Compound & Case & Theory & Shortest bond from adsorbate N to surface Mg [Å] & Shortest bond from adsorbate Hf to surface O [Å] & Largest change in Hf-N bond length on adsorption [Å] & Largest change in C-N bond length on adsorption [Å] \\
\hline
Hf(NMe2)4 adsorbed on bare MgO(100) & adsorbed as the whole molecule, 0.71 per square nanometre & r2SCAN+rVV10 & 2.29 & 2.23 & 0.115 & 0.017 \\